Computed values

r2SCAN meta-GGA predicts that Na2Ba6PN [P-3m1] has a density of states within about 0.4 eV of the Fermi energy of 0.863 states/eV per atom and a NaBa3N–NaBa3P mixing energy (P63/mmc endmembers as reference) of 29.97 meV atom⁻¹.